Relaxed structures from a DFT study of Be at the Σ5 (310)[001] symmetric tilt grain boundary in fcc Cu

They can include metastable forms and reference structures, such as a clean host or a free molecule. Learned potentials proposed many of the starting structures, and made any amorphous part.

A periodic cell (BeCu160), relaxed in r2SCAN with the first 24 atoms held:
161
Lattice="7.1513 5.6536 0 -7.1513 5.6536 0 0 0 23.2678" pbc="T T T"
Cu 0.894 0.896 0
Cu -4.469 4.713 0
Cu -0.894 4.713 0
Cu 2.682 4.714 0
Cu -2.682 6.549 0
Cu 0.894 6.549 0
Cu 4.47 6.549 0
Cu -0.894 10.367 0
Cu -2.681 3.13 1.147
Cu 0.894 3.131 1.147
Cu -2.682 8.784 1.147
Cu 0.894 8.784 1.147
Cu -0.894 1.404 1.563
Cu -4.469 7.059 1.563
Cu -0.894 7.058 1.563
Cu 2.682 7.058 1.563
Cu -0.894 1.404 21.704
Cu -4.469 7.059 21.704
Cu -0.894 7.058 21.704
Cu 2.682 7.058 21.704
Cu -2.681 3.13 22.12
Cu 0.894 3.131 22.12
Cu -2.682 8.784 22.12
Cu 0.894 8.784 22.12
Cu -6.257 5.357 2.096
Cu -2.684 5.356 2.095
Cu 0.893 5.356 2.097
Cu 4.472 5.356 2.095
Cu -4.469 3.696 2.7
Cu -0.893 3.696 2.702
Cu 2.682 3.695 2.703
Cu -0.893 9.35 2.699
Cu 0.895 1.954 3.288
Cu -2.684 7.608 3.286
Cu 0.894 7.61 3.279
Cu 4.473 7.608 3.286
Cu -4.471 5.931 3.824
Cu -0.897 5.933 3.818
Cu 2.687 5.933 3.817
Cu 6.262 5.931 3.825
Cu -2.683 4.24 4.381
Cu 0.895 4.24 4.386
Cu 4.474 4.24 4.38
Cu 0.895 9.892 4.385
Cu -0.888 2.54 4.968
Cu 2.681 2.54 4.968
Cu -0.891 8.196 4.96
Cu 2.683 8.196 4.96
Cu 0.896 0.839 5.537
Cu -2.686 6.494 5.53
Cu 0.895 6.502 5.505
Cu 4.478 6.494 5.529
Cu -4.472 4.804 6.087
Cu -0.896 4.808 6.072
Cu 2.691 4.809 6.071
Cu -0.885 10.458 6.088
Cu -2.683 3.106 6.639
Cu -2.675 8.759 6.638
Cu 0.897 3.107 6.661
Cu 0.897 8.757 6.658
Cu -0.881 1.405 7.239
Cu -4.475 7.059 7.239
Cu -0.887 7.062 7.217
Cu 2.683 7.062 7.218
Cu 0.899 5.397 7.733
Cu -6.253 5.365 7.809
Cu -2.684 5.366 7.787
Cu 4.479 5.365 7.786
Cu -4.464 3.684 8.337
Cu -0.906 3.694 8.312
Cu 2.704 3.694 8.31
Cu -0.889 9.337 8.336
Cu -2.671 7.607 8.887
Cu 0.899 7.595 8.935
Cu 4.468 7.606 8.889
Cu 0.899 1.948 8.951
Cu -4.451 5.92 9.52
Cu 6.248 5.919 9.519
Cu -0.911 5.956 9.517
Cu 2.707 5.956 9.517
Cu 0.901 4.317 9.895
Cu -2.652 4.25 10.072
Cu 4.45 4.251 10.07
Cu 0.899 9.878 10.079
Cu -0.941 2.485 10.468
Cu 2.74 2.486 10.466
Cu -0.918 8.17 10.482
Cu 2.714 8.171 10.483
Cu 0.897 0.796 11.617
Be 0.901 3.011 11.639
Cu -4.436 4.732 11.631
Cu -0.782 4.719 11.631
Cu 2.583 4.72 11.632
Cu -2.62 6.533 11.63
Cu 4.418 6.537 11.631
Cu 0.899 6.663 11.635
Cu -0.918 10.386 11.631
Cu -0.942 2.49 12.8
Cu 2.747 2.488 12.799
Cu -0.917 8.172 12.784
Cu 2.717 8.173 12.785
Cu -2.651 4.252 13.191
Cu 4.453 4.253 13.195
Cu 0.899 9.881 13.182
Cu 0.901 4.326 13.372
Cu -4.449 5.92 13.743
Cu 6.25 5.922 13.744
Cu -0.912 5.957 13.748
Cu 2.711 5.958 13.75
Cu 0.902 1.952 14.31
Cu 0.901 7.597 14.329
Cu -2.667 7.609 14.38
Cu 4.471 7.609 14.379
Cu -4.463 3.686 14.929
Cu -0.888 9.34 14.929
Cu -0.906 3.697 14.955
Cu 2.704 3.696 14.955
Cu -6.251 5.368 15.454
Cu -2.682 5.367 15.478
Cu 0.899 5.4 15.534
Cu 4.481 5.367 15.479
Cu -0.879 1.407 16.026
Cu -4.473 7.06 16.026
Cu -0.885 7.063 16.049
Cu 2.685 7.065 16.048
Cu -2.681 3.108 16.627
Cu 0.898 3.109 16.604
Cu -2.673 8.762 16.627
Cu 0.9 8.76 16.608
Cu -4.472 4.807 17.179
Cu -0.896 4.81 17.195
Cu 2.69 4.81 17.195
Cu -0.884 10.46 17.179
Cu 0.897 0.841 17.729
Cu -2.683 6.495 17.736
Cu 4.479 6.496 17.735
Cu 0.899 6.504 17.761
Cu -0.888 2.541 18.298
Cu 2.681 2.54 18.298
Cu -0.89 8.197 18.306
Cu 2.684 8.197 18.307
Cu -2.683 4.241 18.886
Cu 0.896 4.241 18.88
Cu 4.475 4.242 18.885
Cu 0.896 9.894 18.882
Cu -4.47 5.932 19.442
Cu -0.896 5.933 19.449
Cu 2.688 5.933 19.449
Cu 6.261 5.933 19.442
Cu 0.895 1.955 19.979
Cu -2.682 7.61 19.98
Cu 0.896 7.613 19.988
Cu 4.473 7.61 19.98
Cu -4.47 3.697 20.568
Cu -0.893 3.695 20.565
Cu 2.682 3.696 20.565
Cu -0.893 9.351 20.568
Cu -6.256 5.358 21.171
Cu -2.682 5.357 21.171
Cu 0.896 5.358 21.169
Cu 4.473 5.357 21.172

A periodic cell (BeCu159), relaxed in r2SCAN with the first 24 atoms held:
160
Lattice="7.1513 5.6536 0 -7.1513 5.6536 0 0 0 23.2678" pbc="T T T"
Cu 0.894 0.896 0
Cu -4.469 4.713 0
Cu -0.894 4.713 0
Cu 2.682 4.714 0
Cu -2.682 6.549 0
Cu 0.894 6.549 0
Cu 4.47 6.549 0
Cu -0.894 10.367 0
Cu -2.681 3.13 1.147
Cu 0.894 3.131 1.147
Cu -2.682 8.784 1.147
Cu 0.894 8.784 1.147
Cu -0.894 1.404 1.563
Cu -4.469 7.059 1.563
Cu -0.894 7.058 1.563
Cu 2.682 7.058 1.563
Cu -0.894 1.404 21.704
Cu -4.469 7.059 21.704
Cu -0.894 7.058 21.704
Cu 2.682 7.058 21.704
Cu -2.681 3.13 22.12
Cu 0.894 3.131 22.12
Cu -2.682 8.784 22.12
Cu 0.894 8.784 22.12
Cu -6.257 5.358 2.103
Cu -2.682 5.358 2.103
Cu 0.895 5.358 2.104
Cu 4.471 5.358 2.103
Cu -4.469 3.697 2.711
Cu -0.893 3.697 2.713
Cu 2.682 3.698 2.711
Cu -0.893 9.352 2.71
Cu 0.893 1.959 3.298
Cu -2.682 7.613 3.294
Cu 0.896 7.613 3.294
Cu 4.471 7.613 3.298
Cu -4.471 5.938 3.835
Cu -0.893 5.939 3.833
Cu 2.686 5.938 3.836
Cu 6.259 5.937 3.836
Cu -2.682 4.248 4.4
Cu 0.896 4.248 4.4
Cu 4.472 4.247 4.399
Cu 0.894 9.9 4.399
Cu -0.892 2.549 4.987
Cu 2.683 2.55 4.982
Cu -0.891 8.203 4.979
Cu 2.686 8.203 4.981
Cu -2.683 6.506 5.545
Cu 0.899 6.506 5.545
Cu 0.892 0.849 5.555
Cu 4.475 6.503 5.555
Cu -4.472 4.819 6.107
Cu -0.891 4.824 6.099
Cu 2.691 4.819 6.107
Cu -0.891 10.469 6.107
Cu -2.681 3.122 6.671
Cu 0.899 3.122 6.671
Cu -2.679 8.772 6.672
Cu 0.896 8.773 6.672
Cu -0.89 1.411 7.264
Cu -4.471 7.076 7.253
Cu -0.89 7.08 7.25
Cu 2.691 7.077 7.253
Cu -6.264 5.375 7.838
Cu -2.683 5.392 7.809
Cu 0.903 5.392 7.809
Cu 4.483 5.375 7.838
Cu -0.889 3.715 8.339
Cu -4.476 3.713 8.362
Cu 2.696 3.712 8.362
Cu -0.889 9.363 8.363
Cu 0.888 1.964 8.934
Cu -2.683 7.63 8.944
Cu 0.904 7.63 8.943
Cu 4.484 7.618 8.934
Cu -4.478 5.959 9.54
Cu -0.889 5.977 9.535
Cu 2.699 5.96 9.54
Cu 6.262 5.936 9.624
Cu -2.667 4.268 10.056
Cu 0.889 4.268 10.057
Cu 4.508 4.262 10.174
Cu 0.865 9.917 10.175
Cu -0.889 2.55 10.488
Cu 2.666 2.532 10.491
Cu -0.888 8.212 10.499
Cu 2.705 8.186 10.49
Cu 0.82 0.878 11.634
Cu -4.422 4.779 11.632
Cu -0.889 4.787 11.632
Cu 2.645 4.779 11.632
Cu 4.552 6.531 11.632
Cu -2.673 6.633 11.631
Cu 0.894 6.634 11.629
Be -0.888 10.415 11.632
Cu 2.669 2.533 12.777
Cu -0.888 2.55 12.78
Cu -0.889 8.209 12.769
Cu 2.709 8.184 12.776
Cu 4.51 4.262 13.09
Cu 0.867 9.913 13.089
Cu -2.666 4.267 13.208
Cu 0.89 4.268 13.207
Cu 6.263 5.935 13.64
Cu -4.478 5.958 13.726
Cu -0.89 5.974 13.732
Cu 2.701 5.957 13.726
Cu 0.89 1.965 14.332
Cu -2.682 7.629 14.323
Cu 0.906 7.628 14.321
Cu 4.487 7.617 14.332
Cu -4.475 3.712 14.904
Cu -0.889 3.714 14.928
Cu 2.697 3.712 14.905
Cu -0.889 9.363 14.903
Cu -6.263 5.375 15.426
Cu 4.486 5.375 15.427
Cu -2.682 5.391 15.457
Cu 0.905 5.391 15.456
Cu -0.889 1.41 16.001
Cu -4.471 7.075 16.013
Cu -0.889 7.079 16.016
Cu 2.692 7.075 16.012
Cu -2.68 3.121 16.595
Cu 0.901 3.122 16.595
Cu -2.678 8.773 16.594
Cu 0.897 8.773 16.594
Cu -4.473 4.819 17.16
Cu -0.891 4.823 17.169
Cu 2.691 4.819 17.16
Cu -0.891 10.469 17.16
Cu 0.894 0.848 17.711
Cu -2.681 6.506 17.72
Cu 0.901 6.506 17.72
Cu 4.477 6.501 17.71
Cu -0.891 2.548 18.279
Cu 2.683 2.549 18.285
Cu -0.892 8.203 18.288
Cu 2.685 8.203 18.285
Cu -2.681 4.249 18.866
Cu 0.897 4.249 18.866
Cu 4.472 4.247 18.868
Cu 0.895 9.9 18.868
Cu -4.47 5.938 19.431
Cu -0.892 5.939 19.434
Cu 2.686 5.938 19.431
Cu 6.259 5.937 19.431
Cu 0.894 1.96 19.969
Cu -2.681 7.614 19.972
Cu 0.896 7.613 19.972
Cu 4.473 7.613 19.968
Cu -4.469 3.698 20.557
Cu -0.894 3.696 20.554
Cu 2.681 3.698 20.557
Cu -0.893 9.351 20.558
Cu -6.256 5.359 21.164
Cu -2.681 5.359 21.163
Cu 0.895 5.359 21.163
Cu 4.471 5.359 21.163

A periodic cell (BeCu159), relaxed in r2SCAN with the first 24 atoms held:
160
Lattice="7.1513 5.6536 0 -7.1513 5.6536 0 0 0 23.2678" pbc="T T T"
Cu 0.894 0.896 0
Cu -4.469 4.713 0
Cu -0.894 4.713 0
Cu 2.682 4.714 0
Cu -2.682 6.549 0
Cu 0.894 6.549 0
Cu 4.47 6.549 0
Cu -0.894 10.367 0
Cu -2.681 3.13 1.147
Cu 0.894 3.131 1.147
Cu -2.682 8.784 1.147
Cu 0.894 8.784 1.147
Cu -0.894 1.404 1.563
Cu -4.469 7.059 1.563
Cu -0.894 7.058 1.563
Cu 2.682 7.058 1.563
Cu -0.894 1.404 21.704
Cu -4.469 7.059 21.704
Cu -0.894 7.058 21.704
Cu 2.682 7.058 21.704
Cu -2.681 3.13 22.12
Cu 0.894 3.131 22.12
Cu -2.682 8.784 22.12
Cu 0.894 8.784 22.12
Cu -6.258 5.359 2.104
Cu -2.683 5.359 2.103
Cu 0.896 5.36 2.103
Cu 4.471 5.359 2.104
Cu -4.47 3.699 2.711
Cu -0.893 3.7 2.709
Cu 2.684 3.699 2.711
Cu -0.893 9.352 2.712
Cu 0.894 1.961 3.296
Cu -2.682 7.615 3.295
Cu 0.895 7.615 3.295
Cu 4.47 7.615 3.296
Cu -4.47 5.94 3.835
Cu -0.893 5.941 3.832
Cu 2.686 5.94 3.835
Cu 6.259 5.938 3.838
Cu 4.473 4.249 4.403
Cu -2.682 4.252 4.396
Cu 0.897 4.252 4.395
Cu 0.894 9.902 4.403
Cu -0.891 2.555 4.978
Cu 2.686 2.553 4.983
Cu -0.891 8.205 4.982
Cu 2.684 8.207 4.983
Cu -2.681 6.509 5.546
Cu 0.897 6.509 5.546
Cu 0.894 0.853 5.55
Cu 4.473 6.507 5.55
Cu -4.468 4.823 6.104
Cu -0.89 4.827 6.097
Cu 2.687 4.824 6.104
Cu -0.89 10.467 6.116
Cu -2.678 3.129 6.665
Cu 0.897 3.13 6.665
Cu -2.675 8.771 6.681
Cu 0.893 8.772 6.681
Cu -0.89 1.425 7.245
Cu -4.464 7.081 7.255
Cu -0.89 7.079 7.255
Cu 2.684 7.081 7.255
Cu -6.259 5.379 7.821
Cu -2.676 5.401 7.814
Cu 0.896 5.402 7.815
Cu 4.479 5.379 7.822
Cu -4.465 3.713 8.349
Cu -0.889 3.732 8.346
Cu 2.687 3.713 8.35
Cu -0.888 9.343 8.403
Cu 0.886 1.974 8.919
Cu 4.487 7.628 8.919
Cu -2.657 7.634 8.982
Cu 0.879 7.634 8.981
Cu -4.475 5.967 9.535
Cu 2.697 5.967 9.536
Cu 6.262 5.961 9.547
Cu -0.889 6.031 9.585
Cu 4.475 4.225 10.099
Cu -2.665 4.281 10.058
Cu 0.886 4.281 10.058
Cu 0.899 9.881 10.099
Be -0.885 8.229 10.424
Cu -0.889 2.542 10.486
Cu 2.646 2.541 10.486
Cu 2.727 8.196 10.485
Cu -2.643 6.66 11.535
Cu 0.863 6.66 11.533
Cu 0.884 0.936 11.636
Cu -4.44 4.786 11.631
Cu -0.889 4.769 11.641
Cu 2.662 4.785 11.631
Cu 4.488 6.588 11.634
Cu -0.888 10.373 11.61
Cu -0.89 8.162 12.641
Cu -0.889 2.533 12.78
Cu 2.684 2.527 12.775
Cu 2.693 8.181 12.774
Cu 4.469 4.25 13.171
Cu -2.673 4.258 13.202
Cu 0.897 4.257 13.201
Cu 0.906 9.904 13.171
Cu 6.261 5.949 13.706
Cu -4.463 5.958 13.732
Cu -0.89 5.968 13.727
Cu 2.685 5.958 13.732
Cu 0.897 1.961 14.333
Cu -2.66 7.62 14.309
Cu 0.883 7.62 14.307
Cu 4.478 7.615 14.334
Cu -4.469 3.702 14.915
Cu -0.889 3.708 14.923
Cu 2.689 3.702 14.915
Cu -0.89 9.339 14.871
Cu -6.259 5.374 15.444
Cu 4.48 5.373 15.444
Cu -2.678 5.385 15.457
Cu 0.898 5.385 15.456
Cu -0.889 1.415 16.014
Cu -4.463 7.071 16.014
Cu -0.89 7.071 16.018
Cu 2.683 7.071 16.013
Cu -2.679 3.117 16.599
Cu 0.899 3.117 16.598
Cu -2.673 8.766 16.589
Cu 0.892 8.766 16.589
Cu -4.471 4.815 17.164
Cu -0.891 4.816 17.17
Cu 2.688 4.814 17.164
Cu -0.891 10.461 17.152
Cu 0.896 0.846 17.715
Cu -2.68 6.501 17.722
Cu 0.899 6.501 17.722
Cu 4.474 6.499 17.715
Cu -0.892 2.546 18.285
Cu 2.685 2.546 18.285
Cu -0.892 8.198 18.288
Cu 2.682 8.2 18.285
Cu -2.682 4.245 18.87
Cu 0.897 4.245 18.87
Cu 4.473 4.243 18.865
Cu 0.894 9.897 18.866
Cu -4.471 5.936 19.433
Cu -0.893 5.936 19.436
Cu 2.685 5.935 19.433
Cu 6.259 5.934 19.429
Cu 0.895 1.958 19.971
Cu -2.681 7.612 19.973
Cu 0.896 7.612 19.973
Cu 4.471 7.612 19.97
Cu -4.47 3.696 20.557
Cu -0.894 3.696 20.557
Cu 2.683 3.696 20.557
Cu -0.894 9.35 20.558
Cu -6.257 5.358 21.163
Cu -2.681 5.358 21.164
Cu 0.896 5.358 21.164
Cu 4.472 5.358 21.163

A periodic cell (BeCu159), relaxed in r2SCAN with the first 24 atoms held:
160
Lattice="7.1513 5.6536 0 -7.1513 5.6536 0 0 0 23.2678" pbc="T T T"
Cu 0.894 0.896 0
Cu -4.469 4.713 0
Cu -0.894 4.713 0
Cu 2.682 4.714 0
Cu -2.682 6.549 0
Cu 0.894 6.549 0
Cu 4.47 6.549 0
Cu -0.894 10.367 0
Cu -2.681 3.13 1.147
Cu 0.894 3.131 1.147
Cu -2.682 8.784 1.147
Cu 0.894 8.784 1.147
Cu -0.894 1.404 1.563
Cu -4.469 7.059 1.563
Cu -0.894 7.058 1.563
Cu 2.682 7.058 1.563
Cu -0.894 1.404 21.704
Cu -4.469 7.059 21.704
Cu -0.894 7.058 21.704
Cu 2.682 7.058 21.704
Cu -2.681 3.13 22.12
Cu 0.894 3.131 22.12
Cu -2.682 8.784 22.12
Cu 0.894 8.784 22.12
Cu -6.256 5.359 2.102
Cu -2.681 5.359 2.103
Cu 0.893 5.359 2.102
Cu 4.47 5.359 2.101
Cu -4.469 3.698 2.71
Cu -0.893 3.698 2.709
Cu 2.682 3.7 2.71
Cu -0.893 9.354 2.71
Cu 0.897 1.961 3.295
Cu -2.681 7.616 3.294
Cu 0.892 7.614 3.295
Cu 4.47 7.614 3.293
Cu -4.467 5.938 3.833
Cu -0.894 5.939 3.833
Cu 2.68 5.942 3.833
Cu 6.262 5.942 3.833
Cu -2.68 4.245 4.398
Cu 0.893 4.25 4.397
Cu 4.471 4.253 4.396
Cu 0.897 9.903 4.397
Cu -0.886 2.551 4.981
Cu 2.686 2.553 4.981
Cu -0.893 8.207 4.981
Cu 2.68 8.205 4.981
Cu 0.907 0.854 5.549
Cu -2.68 6.503 5.54
Cu 0.884 6.508 5.55
Cu 4.472 6.511 5.54
Cu -4.465 4.818 6.104
Cu -0.893 4.819 6.104
Cu 2.679 4.825 6.096
Cu -0.884 10.478 6.096
Cu -2.679 3.119 6.67
Cu 0.905 3.119 6.673
Cu -2.679 8.773 6.669
Cu 0.888 8.772 6.673
Cu -0.875 1.426 7.249
Cu 2.67 7.08 7.249
Cu -4.435 7.085 7.272
Cu -0.923 7.085 7.272
Cu -6.242 5.385 7.813
Cu -2.678 5.402 7.818
Cu 0.885 5.386 7.814
Cu 4.474 5.401 7.786
Cu -4.468 3.704 8.349
Cu -0.887 3.704 8.349
Cu 2.708 3.705 8.337
Cu -0.912 9.359 8.338
Be -2.679 7.645 8.835
Cu 4.473 7.612 8.929
Cu 0.93 1.964 8.956
Cu 0.865 7.62 8.954
Cu -4.41 5.964 9.531
Cu -0.944 5.965 9.531
Cu 2.67 5.964 9.525
Cu 6.277 5.964 9.524
Cu 4.474 4.294 10.027
Cu -2.678 4.229 10.077
Cu 0.913 4.242 10.066
Cu 0.884 9.898 10.068
Cu 2.832 2.514 10.441
Cu -1.035 8.169 10.441
Cu -0.884 2.523 10.485
Cu 2.679 8.178 10.484
Cu 0.917 0.953 11.59
Cu -4.473 4.756 11.623
Cu -0.879 4.754 11.623
Cu 2.694 4.763 11.619
Cu 0.879 6.606 11.589
Cu 4.471 6.611 11.631
Cu -0.897 10.42 11.619
Cu -2.677 6.571 11.689
Cu 2.671 2.527 12.748
Cu -0.872 8.182 12.749
Cu -0.879 2.523 12.777
Cu 2.678 8.179 12.776
Cu -2.676 4.25 13.186
Cu 4.474 4.247 13.185
Cu 0.904 4.255 13.188
Cu 0.894 9.911 13.188
Cu -4.468 5.956 13.722
Cu -0.887 5.956 13.721
Cu 2.687 5.952 13.724
Cu 6.26 5.951 13.726
Cu 0.902 1.96 14.334
Cu -2.677 7.615 14.315
Cu 0.897 7.615 14.334
Cu 4.475 7.616 14.329
Cu -4.467 3.703 14.917
Cu -0.889 3.703 14.917
Cu 2.686 3.696 14.91
Cu -0.891 9.35 14.911
Cu -6.254 5.377 15.455
Cu -2.677 5.379 15.452
Cu 0.898 5.377 15.454
Cu 4.474 5.375 15.451
Cu -0.89 1.415 16.017
Cu -4.463 7.067 16.017
Cu -0.893 7.067 16.017
Cu 2.686 7.068 16.017
Cu -2.678 3.114 16.599
Cu 0.899 3.113 16.6
Cu -2.678 8.764 16.595
Cu 0.896 8.767 16.6
Cu -4.468 4.813 17.168
Cu -0.892 4.812 17.168
Cu 2.685 4.811 17.165
Cu -0.892 10.465 17.165
Cu 0.897 0.846 17.721
Cu -2.679 6.498 17.722
Cu 0.897 6.499 17.72
Cu 4.473 6.499 17.72
Cu -0.892 2.545 18.289
Cu 2.684 2.544 18.289
Cu -0.893 8.198 18.288
Cu 2.684 8.198 18.288
Cu -2.681 4.243 18.871
Cu 0.896 4.244 18.87
Cu 4.472 4.243 18.869
Cu 0.895 9.897 18.871
Cu -4.469 5.934 19.435
Cu -0.893 5.934 19.435
Cu 2.684 5.934 19.433
Cu 6.258 5.934 19.434
Cu 0.895 1.957 19.973
Cu -2.68 7.611 19.973
Cu 0.895 7.611 19.973
Cu 4.471 7.611 19.973
Cu -4.47 3.696 20.559
Cu -0.894 3.696 20.558
Cu 2.682 3.696 20.558
Cu -0.894 9.349 20.558
Cu -6.256 5.358 21.165
Cu -2.681 5.358 21.165
Cu 0.896 5.358 21.165
Cu 4.471 5.357 21.164

A periodic cell (BeCu159), relaxed in r2SCAN with the first 24 atoms held:
160
Lattice="7.1513 5.6536 0 -7.1513 5.6536 0 0 0 23.2678" pbc="T T T"
Cu 0.894 0.896 0
Cu -4.469 4.713 0
Cu -0.894 4.713 0
Cu 2.682 4.714 0
Cu -2.682 6.549 0
Cu 0.894 6.549 0
Cu 4.47 6.549 0
Cu -0.894 10.367 0
Cu -2.681 3.13 1.147
Cu 0.894 3.131 1.147
Cu -2.682 8.784 1.147
Cu 0.894 8.784 1.147
Cu -0.894 1.404 1.563
Cu -4.469 7.059 1.563
Cu -0.894 7.058 1.563
Cu 2.682 7.058 1.563
Cu -0.894 1.404 21.704
Cu -4.469 7.059 21.704
Cu -0.894 7.058 21.704
Cu 2.682 7.058 21.704
Cu -2.681 3.13 22.12
Cu 0.894 3.131 22.12
Cu -2.682 8.784 22.12
Cu 0.894 8.784 22.12
Cu -6.259 5.356 2.103
Cu -2.684 5.357 2.1
Cu 0.897 5.357 2.1
Cu 4.472 5.356 2.103
Cu -4.471 3.694 2.709
Cu -0.893 3.698 2.707
Cu 2.685 3.695 2.708
Cu -0.893 9.344 2.712
Cu 0.894 1.957 3.292
Cu -2.682 7.608 3.294
Cu 0.895 7.607 3.293
Cu 4.471 7.61 3.293
Cu -4.473 5.933 3.832
Cu -0.893 5.935 3.828
Cu 2.689 5.933 3.832
Cu 6.259 5.93 3.834
Cu -2.685 4.244 4.391
Cu 0.9 4.245 4.391
Cu 4.476 4.235 4.399
Cu 0.889 9.889 4.4
Cu -0.891 2.547 4.97
Cu 2.685 2.543 4.978
Cu -0.892 8.186 4.989
Cu 2.683 8.195 4.978
Cu 0.889 0.842 5.542
Cu -2.684 6.496 5.543
Cu 0.9 6.497 5.543
Cu 4.478 6.496 5.542
Cu -4.481 4.807 6.097
Cu -0.89 4.814 6.083
Cu 2.699 4.808 6.096
Cu -0.891 10.453 6.108
Cu -2.679 3.117 6.655
Cu 0.897 3.117 6.656
Cu -2.674 8.75 6.681
Cu 0.891 8.749 6.681
Cu -0.89 1.423 7.24
Cu -4.48 7.062 7.244
Cu 2.698 7.063 7.245
Cu -0.89 7.041 7.282
Cu -6.277 5.369 7.815
Cu -2.688 5.374 7.797
Cu 0.907 5.375 7.798
Cu 4.495 5.369 7.814
Cu -4.473 3.696 8.344
Cu -0.89 3.747 8.342
Cu 2.693 3.696 8.344
Cu -0.89 9.322 8.378
Cu 0.875 1.985 8.916
Cu 4.496 7.639 8.915
Cu -2.688 7.547 8.954
Cu 0.906 7.549 8.955
Be -0.888 5.911 9.412
Cu -4.525 5.952 9.531
Cu 2.745 5.953 9.53
Cu 6.261 5.966 9.559
Cu -2.665 4.332 10.049
Cu 0.887 4.331 10.048
Cu 4.489 4.192 10.07
Cu 0.882 9.846 10.072
Cu 2.643 2.533 10.481
Cu -0.89 2.589 10.482
Cu -0.892 8.003 10.477
Cu 2.729 8.188 10.481
Cu -0.888 4.936 11.548
Cu 0.859 0.946 11.631
Cu -4.484 4.765 11.621
Cu 2.706 4.765 11.62
Cu 4.51 6.602 11.63
Cu -0.891 10.362 11.617
Cu -2.754 6.631 11.66
Cu 0.975 6.634 11.663
Cu -0.889 2.589 12.765
Cu 2.663 2.55 12.777
Cu -0.889 8.179 12.772
Cu 2.712 8.206 12.777
Cu -2.659 4.296 13.159
Cu 0.883 4.295 13.16
Cu 4.477 4.257 13.195
Cu 0.896 9.911 13.194
Cu -4.478 5.969 13.72
Cu -0.89 5.968 13.739
Cu 2.698 5.969 13.719
Cu 6.261 5.977 13.694
Cu 0.886 1.986 14.33
Cu -2.686 7.627 14.327
Cu 0.909 7.628 14.327
Cu 4.488 7.64 14.33
Cu -4.458 3.721 14.915
Cu -0.89 3.723 14.922
Cu 2.678 3.72 14.915
Cu -0.889 9.368 14.913
Cu -6.258 5.393 15.449
Cu 4.479 5.393 15.449
Cu -2.681 5.393 15.453
Cu 0.901 5.393 15.453
Cu -0.89 1.425 16.016
Cu -4.472 7.082 16.015
Cu -0.89 7.084 16.017
Cu 2.691 7.082 16.014
Cu -2.677 3.127 16.602
Cu 0.895 3.127 16.602
Cu -2.681 8.778 16.596
Cu 0.9 8.779 16.595
Cu -4.469 4.825 17.167
Cu -0.892 4.827 17.169
Cu 2.686 4.824 17.166
Cu -0.891 10.475 17.166
Cu 0.895 0.855 17.72
Cu -2.681 6.51 17.72
Cu 0.899 6.51 17.719
Cu 4.474 6.508 17.72
Cu -0.892 2.554 18.289
Cu 2.683 2.554 18.288
Cu -0.892 8.207 18.287
Cu 2.685 8.207 18.288
Cu -2.681 4.252 18.871
Cu 0.896 4.252 18.872
Cu 4.472 4.25 18.869
Cu 0.895 9.904 18.869
Cu -4.47 5.941 19.435
Cu -0.893 5.941 19.435
Cu 2.684 5.941 19.434
Cu 6.258 5.94 19.434
Cu 0.894 1.962 19.973
Cu -2.681 7.616 19.972
Cu 0.896 7.615 19.972
Cu 4.471 7.616 19.973
Cu -4.47 3.699 20.559
Cu -0.894 3.7 20.559
Cu 2.682 3.7 20.559
Cu -0.894 9.353 20.559
Cu -6.257 5.36 21.164
Cu -2.681 5.36 21.165
Cu 0.895 5.36 21.165
Cu 4.471 5.36 21.164
